Computed values

a-SiO2 (4.1 OH/nm²), reaction O-H* + B2H6 → O-BH2* + BH3* + H2 (with further changes of bonds), in-plane cell area 1.45 nm², pressure of the gas 10 Pa
functional: transition-state theory on ωB97M-V//r2SCAN+rVV10
remark: r2SCAN+rVV10 missed its lab check on sticking probabilities; one patch of a glass that a learned potential made; other bonds change too; the slab has a lower form
Arrhenius Ea of the reaction from the adsorbed state at 250 °C: 0.96 eV
decadic logarithm of the rate coefficient in s⁻¹ for reaction out of the adsorbed state at 250 °C: 1.9
lg(k_rev/s⁻¹), T = 250 °C: 2.3
log10 of the reaction probability at 250 °C: -9.7